trigonal Li2ZrF6, neutral copper interstitial, supercell size: 27 atoms
functional: TPSS
net spin magnetization integrated over the cell: 1 μB
largest atomic spin magnetic moment: 0.178 μB

YInAlN3 (P3m1), Ti substituting for Al, 1 in 9
functional: PBE
remark: doubtful: the moment doesn't fit the electron count, so bands are partly filled on this k-mesh
net spin magnetization integrated over the cell: 0.570 μB
largest atomic spin magnetic moment: 0.290 μB

Hf2GeSiO8 (I-4), V substituting for Hf (site 2 of 2), 1 in 4
functional: LDA+U
net spin magnetization integrated over the cell: 1 μB
largest atomic spin magnetic moment: 1.074 μB

alpha-BiFeO3, tin incorporated on the bismuth sublattice, site fraction 1/6
functional: PBEsol+U
net spin magnetization integrated over the cell: 0.997 μB
largest atomic spin magnetic moment: 4.186 μB